{"formula": "alpha-quartz SiO2", "sg": "#154", "case": "complex of an Al dopant on a Si site and an As dopant on a Si site, charge state 0", "xc": "r²SCAN", "q_Bader(Si) for one atom 4.1 Å from the defect center [e]": 3.23, "q_Bader(Si) for one atom 4.5 Å from the defect center [e]": 3.23}
{"formula": "Si(100)-(2×1), with one H on each dimer atom", "case": "surface Si atom (bonded to H and 2 Si, and to Cl of the adsorbate; level with the adsorbate-free surface's top heavy atom) beside reacted SOCl2 (split into ClOS (on Si) and Cl (on Si)), coverage 0.85 per nm²", "xc": "r2SCAN on r2SCAN+rVV10 geometries", "remark": "other products may be lower", "Si Bader charge (ground state) [e]": 1.18, "q_Bader(Si) with the core hole (hole charge included) [e]": 0.19}